Calculated properties

Zr2PdGe2 [C2/m] by r²SCAN+D3(BJ) => DOS within ~0.4 eV of EF 0.446 states/eV per atom
RhPd4Zn5 [P4/mmm], Ga substituting for Zn (site 1 of 3), 1 in 20 by r²SCAN => DOS within ~0.4 eV of EF 0.273 states/eV per atom
Cu5Ti [F-43m] by r²SCAN+rVV10 => DOS within ~0.4 eV of EF 0.557 states/eV per atom
HfTi3Al2C2 [P3m1], Mg substituting for Ti (site 3 of 3), 1 in 12 by PBEsol => DOS within ~0.4 eV of EF 0.458 states/eV per atom
Cu4YCa2Ge4 [C2/m] by r²SCAN => DOS within ~0.4 eV of EF 0.383 states/eV per atom
Ga2InCa5 [I4/mcm], substitutional zinc impurity at the gallium site, 12.5% Zn doping by HSE06 => DOS within ~0.4 eV of EF 0.561 states/eV per atom
Rh2ZnB [P21/m], neutral Rh-on-Zn antisite, 32-atom cell by PBEsol => DOS within ~0.4 eV of EF 0.469 states/eV per atom
Ta3W3Mo2 [P-1], neutral Mo-on-Ta antisite (next to 8 W), 32-atom cell by PBEsol => DOS within ~0.4 eV of EF 0.483 states/eV per atom
L10 VIr [P4/mmm] by HSEsol => DOS within ~0.4 eV of EF 0.747 states/eV per atom
Ta3NbTi2C6 [P3m1], neutral Ta vacancy (site 1 of 3), 48-atom cell by r²SCAN+SOC => DOS within ~0.4 eV of EF 0.267 states/eV per atom
Hf3N [P6322] by r²SCAN (remark: doubtful: the average over energy may be far from the value at the Fermi level itself, and can even change the other way) => DOS within ~0.4 eV of EF 0.444 states/eV per atom
Zn6Ag6Sr [C2/m] by r²SCAN => DOS within ~0.4 eV of EF 0.313 states/eV per atom
hafnium diantimonide [P4/nmm], substitutional tantalum impurity at the hafnium site, 1/8 substitution by optB88-vdW => DOS within ~0.4 eV of EF 0.354 states/eV per atom
GaV4C3 [P63/mmc], substitutional sulfur impurity at the carbon site (site 1 of 2), 16.7% S doping by r²SCAN => DOS within ~0.4 eV of EF 0.566 states/eV per atom
Pt2RuNb [P4/mmm], substitutional iridium impurity at the ruthenium site, 1/8 substitution by optB88-vdW => DOS within ~0.4 eV of EF 0.590 states/eV per atom
YLa2MgO [P4/mmm], neutral lanthanum vacancy defect, supercell size: 30 atoms by PBEsol => DOS within ~0.4 eV of EF 0.878 states/eV per atom